First-principles data

Calculations on CoFeMn (Fmm2) with MACE-MPA-0 (machine-learned potential) yield a VRH shear modulus G of 66.97 GPa, an E_Hill of 162.5 GPa, a highest phonon frequency at q = 0 for the cell used in the calculation of 195.9 1/cm, a ν (Hill average) of 0.213, a speed of sound (longitudinal, polycrystalline) of 4.679 km/s and a speed of sound (shear waves, polycrystal) of 2.824 km/s.

Calculations on Zr2CB (P4/mmm) (using the Zr2CN cell parameters) with MACE-MPA-0 (machine-learned potential) yield a VRH shear modulus G of 158.1 GPa, an E_Hill of 404.5 GPa, an elastic tensor component C11 of 492.6 GPa, an elastic tensor component C12 of 249.6 GPa, an elastic tensor component C13 of 161.7 GPa and an elastic tensor component C33 of 614.2 GPa.